bare Mo(110), ordered monolayer of the carboxylic acid C7H6O2 (R-COOH → RCOO* + ½ H2, R = phenyl), 4.77 molecules per nm², 2 per cell by rev-vdW-DF2 (remark: this kind of calculation missed its lab check; such tilts were far too large; a carboxylate has bent over, and binds through its carbon too) => mean tilt of the tails from the surface normal 14.5 degrees
bare monoclinic HfO2(-111), ordered monolayer of the phosphonic acid C12H27O3P (R-PO(OH)2 → RPO3H* + H*, R = dodecyl, H* on a surface anion), 4.58 molecules per nm², 2 per cell by rev-vdW-DF2 (remark: this kind of calculation missed its lab check; such tilts were far too large; a proton has passed between the heads, so the equation gives their average form) => mean tilt of the tails from the surface normal 37 degrees
hydroxylated α-Al2O3(0001) surface with 15.3 bridging OH groups per nm², ordered monolayer of the aminosilane C15H35NSi (O-H* + R-SiMe2(NMe2) → O-SiMe2R* + HNMe2, R = undecyl), coverage 2.56 molecules nm⁻², 2 per surface cell by rev-vdW-DF2 (remark: this kind of calculation missed its lab check; such tilts were far too large) => mean tilt of the tails from the surface normal 58 degrees
bare anatase TiO2(101), ordered monolayer of the amine C10H6F17N (R-NH2 → RNH2*, R = 1H,1H,2H,2H-perfluorodecyl), 2.07 molecules per nm², 2 per cell by rev-vdW-DF2 (remark: this kind of calculation missed its lab check; such tilts were far too large) => mean tilt of the tails from the surface normal 60.5 degrees
bare Cu(111), ordered monolayer of the phosphonic acid C12H27O3P (R-PO(OH)2 → RPO3* + H2, R = dodecyl), 5.21 molecules per nm², 2 per cell by rev-vdW-DF2 (remark: this kind of calculation missed its lab check; such tilts were far too large; includes a rearrangement of the surface; without spin, though the layer may be magnetic) => mean tilt of the tails from the surface normal 24.5 degrees
clean Au(111), ordered monolayer of the phosphonic acid C12H27O3P (R-PO(OH)2 → RPO3H* + ½ H2, R = dodecyl), coverage 3.92 molecules nm⁻², 2 per surface cell by rev-vdW-DF2 (remark: this kind of calculation missed its lab check; such tilts were far too large; without the herringbone reconstruction) => mean tilt of the tails from the surface normal 46 degrees
unmodified Cu2O (111) surface, ordered monolayer of the phosphonic acid C12H24F3O3P (R-PO(OH)2 → RPO3H* + H*, R = 12,12,12-trifluorododecyl, H* on a surface anion), coverage 2.15 molecules nm⁻², 2 per surface cell by rev-vdW-DF2 (remark: this kind of calculation missed its lab check; such tilts were far too large; a non-stoichiometric surface may be more stable; a proton has passed between the heads, so the equation gives their average form; includes a rearrangement of the surface) => mean tilt of the tails from the surface normal 67.5 degrees
unmodified TiN (100) surface, ordered monolayer of the phosphonic acid C18H39O3P (R-PO(OH)2 → RPO3* + H2, R = octadecyl), coverage 4.48 molecules nm⁻², 2 per surface cell by rev-vdW-DF2 (remark: this kind of calculation missed its lab check; such tilts were far too large; includes a rearrangement of the surface) => mean tilt of the tails from the surface normal 36.5 degrees
clean Co(0001), ordered monolayer of the amine C12H27N (R-NH2 → RNH2*, R = dodecyl), coverage 5.44 molecules nm⁻², 2 per surface cell by rev-vdW-DF2 (remark: this kind of calculation missed its lab check; such tilts were far too large) => mean tilt of the tails from the surface normal 22 degrees
clean Ru(0001), ordered monolayer of the phosphonic acid C10H6F17O3P (R-PO(OH)2 → RPO3* + H2, R = 1H,1H,2H,2H-perfluorodecyl), coverage 3.17 molecules nm⁻², 2 per surface cell by rev-vdW-DF2 (remark: this kind of calculation missed its lab check; such tilts were far too large) => mean tilt of the tails from the surface normal 36 degrees
bare Ta(110), ordered monolayer of the phosphonic acid C12H27O3P (R-PO(OH)2 → RPO3* + H2, R = dodecyl), 3.72 molecules per nm², 2 per cell by rev-vdW-DF2 (remark: this kind of calculation missed its lab check; such tilts were far too large) => mean tilt of the tails from the surface normal 48 degrees
bare monoclinic WO3(001), ordered monolayer of the carboxylic acid C13H10O2 (R-COOH → RCOO* + H*, R = biphenyl-4-yl, H* on a surface anion), 3.69 molecules per nm², 2 per cell by rev-vdW-DF2 (remark: this kind of calculation missed its lab check; such tilts were far too large; protons moved, so the layer isn't quite the equation's product) => mean tilt of the tails from the surface normal 41.5 degrees
clean Ag(111), ordered monolayer of the thiol C11H24S (R-SH → RS* + ½ H2, R = undecyl), coverage 3.97 molecules nm⁻², 2 per surface cell by rev-vdW-DF2 (remark: this kind of calculation missed its lab check; without the metal adatoms that real thiolates bind; such tilts were far too large) => mean tilt of the tails from the surface normal 48 degrees
Si(111) surface whose outermost atoms are each bonded to one terminal H, ordered monolayer of the alkene C14H12 (Si-H* + R-CH=CH2 → Si-CH2CH2R*, R = biphenyl-4-yl), coverage 3.91 molecules nm⁻², 2 per surface cell by rev-vdW-DF2 (remark: this kind of calculation missed its lab check; such tilts were far too large) => mean tilt of the tails from the surface normal 24 degrees
hydroxylated α-quartz SiO2(0001) (9.7 geminal silanols/nm²), ordered monolayer of the silanetriol C8H20O3Si (O-H* + R-Si(OH)3 → O-Si(OH)2R* + H2O, R = octyl), coverage 3.25 molecules nm⁻², 2 per surface cell by rev-vdW-DF2 (remark: this kind of calculation missed its lab check; such tilts were far too large; the silanes aren't cross-linked) => mean tilt of the tails from the surface normal 33.5 degrees